First-principles data

Formula & Symmetry & Case & Theory & Remark & Result \\
\hline
TiN(001)/a-SiO$_{2}$/TiN(001) stack with 1.7 extra O atoms per nm² & - & Si atom (bonded to 2 O at 1.63 to 1.71 Å, 1 N at 1.76 Å and 1 Si at 2.56 Å; 1.4 Å from the defect's centre; 2.0 Å into the amorphous SiO2 from the electrode's outer plane) at an O vacancy (2.0 Å into the amorphous SiO2 from the electrode's outer plane) in a stack & LAK ΔSCF on r2SCAN geometries & atoms' shifts narrowly missed their lab check; one small model of the interface; the frozen core made Si's shifts 12% too large in test molecules & ΔE$_{B}$(Si 2p) relative to the same atom in the defect-free system -0.80 eV \\
amorphous InGaZnO4 of low density (4.75 g/cm³) & - & O atom (of a hydroxyl; neighbours In at 2.13 Å (which has 5 O), In at 2.14 Å (6 O); H at 0.965 Å; 0.96 Å from the defect) at interstitial H (charge +1; as a hydroxyl; nearest metals In at 2.6 Å, In at 2.7 Å, Zn at 3.0 Å, Zn at 3.6 Å and Zn at 3.8 Å), 1 eV broadening, energy scale calibrated to ZnO's measured peak & r2SCAN with half a core hole & not checked against measurements; a learned potential made the glass & O K-edge absorption cross section at the 1st of 4 peaks 1.22 Mb; maximum cross-section σ$_{max}$ of O K-edge absorption peak 2 of 4 0.73 Mb; maximum cross-section of the 3rd of 4 peaks in the O K-edge absorption spectrum 0.95 Mb; oxygen K-edge X-ray absorption cross section at peak 4 of 4 0.57 Mb \\
indium gallium oxide (amorphous, 2 In per 1 Ga) & - & O atom (neighbours Ga at 1.82 Å (which has 5 O), In at 2.09 Å (5 O), In at 2.31 Å (6 O); 2.55 Å from the defect) at interstitial H (charge -1; as H on metal; nearest metals Ga at 1.7 Å, In at 1.9 Å, Ga at 3.0 Å, In at 3.2 Å and In at 3.4 Å) & r2SCAN ΔSCF & not checked against measurements; a learned potential made the glass; the structure isn't a minimum in HSE06; usually not the lowest form at this charge; without the cell's charged background, about 0.2 eV higher per unit of positive charge & O 1s core-level binding energy shift relative to the O average in the defect-free film -0.71 eV \\
HF-induced Si–N bond scission at the Si(OH)$_{2}$-NH unit of the silicon nitride model ring Si(OH)$_{2}$NH(SiH$_{2}$NH) in water & - & 3 additional explicit water molecules, 1 M etchant, direct pathway without adduct formation & LC-ωPBE-D3(BJ)/SMD//B3LYP-D4 & this method missed its lab check; ωB97M-V's Si-N barriers are far below those from measured etch rates & Gibbs energy of activation at 25 °C taken as the largest increase from the reactants or any preceding minimum 24.9 kJ mol⁻¹; decadic logarithm of the Eyring–Polanyi rate per bond in s⁻¹ at 25 °C with etchant at 1 mol dm⁻³ 8.4 \\
monoclinic HfO2 & P21/c & Ta on Hf's site next to Y on Hf's site, charge -1, spin 1/2, about C1 symmetry, nucleus: O with 1 Hf at 2.00 Å, 1 Ta at 2.02 Å and 1 Y at 2.28 Å, 2.02 Å from the atom with the most spin & r2SCAN on HSE06 geometries & - & C$_{Q}$(¹⁷O) -1.78 MHz; net spin within the atom's Voronoi cell 0.038 electrons \\
otherwise H-covered Si(110) & - & band of the Ge-Cl stretch of Cl bonded to Ge (one mode per cell) at the reacting site before the step Cl* + H* → HCl(g) (at two top atoms that face each other across a trough (Ge-Cl and Ge-H)), 1.3 nm² cell & PBEsol & not checked against measurements & per-cell infrared absorption intensity for light polarized normal to the surface 9.4 km/mol \\
Zn3/Cu(111) & - & lowest-energy geometry found, no chemical reaction with the support & RPBE & the same calculation in r2SCAN+rVV10 missed its lab check & island binding energy per atom with respect to well-separated adatoms (> 0 if bound) 0.01 eV; energy cost of splitting off one atom as an isolated adatom 0.12 eV; energy per atom relative to the bulk metal 0.00 eV; energy released per atom on forming the adsorbed cluster from free gas-phase atoms (positive if exothermic) 0.74 eV \\
α-GaN & - & complex formed by a vacant Ga site and a substitutional Sn impurity at the Ga site, charge +1, spin 3/2, about Cs symmetry, nucleus: Ga with 4 N at 1.93 to 1.95 Å, 1.93 Å from the atom with the most spin, mean of 2 alike, the lower in isotropic coupling's size of 2 such & r2SCAN on HSE06 geometries & the ground state is unsure; the isotropic part lacks core polarization; in a test radical the isotropic part was over 25% off the all-electron value & ⁶⁹Ga isotropic hyperfine coupling -36.1 MHz; ⁶⁹Ga anisotropic hyperfine parameter b (A∥ = a + 2b) 0.40 MHz \\
polar o-phase (Pca21) Hf$_{0.5}$Zr$_{0.5}$O$_{2}$ (011) film with 8 layers of metal ions and vacuum on both sides & - & polar axis [001], Hf planes alternating with Zr planes, adsorbed F⁻ (positive face) and H⁺ (negative face), each at a coverage of 1 per 37 Å² & one-shot HSE06 on r2SCAN+rVV10 orbitals and geometries & not checked against measurements; the bare film is only metastable; sensitive to the arrangement of H & ΔIP vs. bare film (bulk VBM reference, mean of both surfaces) 1.13 eV \\
O$_{4}$SiZr & I4$_{1}$/amd & complex formed by a substitutional P impurity at the Si site and a substitutional N impurity at the O site, charge +1, spin 1/2, about Cs symmetry, nucleus: O with 1 P at 1.54 Å and 2 Zr at 2.24 to 2.37 Å, 2.65 Å from the atom with the most spin, mean of 2 alike & HSE06 & - & smallest-magnitude principal value of the ¹⁷O hyperfine tensor 2.23 MHz; ¹⁷O HFC principal value A$_{ii}$ (second largest in magnitude) 2.45 MHz; ¹⁷O principal hyperfine coupling constant (largest in magnitude) -13.9 MHz; core-polarisation term of the isotropic ¹⁷O HFCC 4.13 MHz \\
shorted capacitor with a tetragonal PbTiO$_{3}$ (001) ferroelectric layer (P4mm) on SrRuO$_{3}$(001) with SrO termination and under Au(001) & - & N = 17 cation planes, TiO$_{2}$ termination, cubic-perovskite SrRuO$_{3}$ and fcc Au strained into registry with the film, abrupt monodomain model, down-polarized, counting from the top interface & r2SCAN+rVV10 & not checked against measurements; the top electrode is strained by up to 5.7% & DOS at the Fermi level in cation layer 13 0.045 per eV per cation; DOS at the Fermi level in cation layer 14 0.0020 per eV per cation; DOS at the Fermi level in cation layer 15 0.27 per eV per cation; DOS at the Fermi level in cation layer 16 0.0038 per eV per cation; DOS at the Fermi level in cation layer 17 0.19 per eV per cation \\
beta-Ga2O3 & C2/m & Ta on Ga's site, charge +1, spin 1/2, on the Ga site with 6 O at a mean 2.00 Å, about Cs symmetry, nucleus: Ta with 6 O at 1.97 to 2.14 Å, part of the defect and with the most spin & DD-PBE0 on HSE06 geometries & transition-metal guests' couplings missed their lab check; sensitive to the k-mesh; much of the isotropic part may be the PAW potential's error; the PAW potential made test molecules' isotropic parts too large; rough, as it's sensitive to the k-mesh; the orbital term is left out, and may be large; the isotropic part lacks core polarization & isotropic hyperfine coupling constant of ¹⁸¹Ta -303 MHz \\
h-BN & P63/mmc & Si on B's site next to a vacancy of N, at the measured lattice, charge +1, spin 1/2, about C2 symmetry, nucleus: B with 3 N at 1.43 to 1.44 Å, 2.45 Å from the atom with the most spin, mean of 2 alike & r2SCAN on HSE06 geometries & in a test radical the isotropic part was over 25% off the all-electron value & isotropic hyperfine parameter a for ¹¹B 14.5 MHz; b(¹¹B) (A∥ = a + 2b) 1.91 MHz \\
SiHCl(OCH$_{3}$)$_{2}$ + CH$_{3}$OH → SiH(OCH$_{3}$)$_{3}$ + HCl (gas-phase protonolysis) & - & - & CCSD(T)//ωB97X-D3(BJ) & - & ΔH$_{rxn}$ at 298 K -12.2 kJ mol⁻¹ \\
TiAl3 & I4/mmm & D022 structure, in tension along [001], other stresses relaxed & r²SCAN & - & Cauchy stress at 15% tensile strain 23.1 GPa; Cauchy stress at 17.5% tensile strain 24.9 GPa; Cauchy stress at 20% tensile strain 26.2 GPa \\
Ge(100)-(2×1), with one I on each dimer atom & - & etch step (*Ge)2(*GeI)GeI + HF(g) → (*Ge)2(*GeI)GeF + HI(g) (HF replacing I), 1.28 nm² cell & RPBE//r2SCAN+rVV10 & r2SCAN+rVV10 missed its lab check on barriers & E(TS) − E(adsorbed state) 1.24 eV; energy of the TS referenced to the separated reactants 1.24 eV; barrier for the reverse step, starting from the adsorbed products 1.22 eV \\